At the mBEEF level, AsOFCl₂ (space group P2₁/c, monoclinic) (P = 4 GPa) shows a computed smallest direct gap of 3.625 eV.
According to GGA-PBEsol, ZrFeSi (space group P4/nmm) has a density of states N(E) averaged over approximately EF ± 0.2 eV of 0.606 states/eV per atom, a Hill-averaged shear modulus GH of 86.33 GPa, a Hill Young's modulus EH of 219.4 GPa, a C11 of 254.1 GPa, a C12 of 91.57 GPa and a C13 of 122.3 GPa.
At the HSE level, HfTa2VO8 (space group C222) (at 3 GPa) shows a net magnetic moment μ of 0.24 μ_B/atom.
According to MACE-MPA-0+D3(BJ) (machine-learned potential), InSeCl₇ (space group P1, triclinic) has a volume of 30.2 Å³ per atom.